DFT results

formula  symmetry  theory  remark  net magnetic moment μ [Bohr magnetons per atom]  measured
Gd2Co7B3  No. 191  r2SCAN meta-GGA  the magnetic order is undecided  0.1  saturation moment per atom 0.875 μB